* PdCu (C2/m): r²SCAN mean bond length between the Cu site and its 12 nearest neighbours 2.655 Å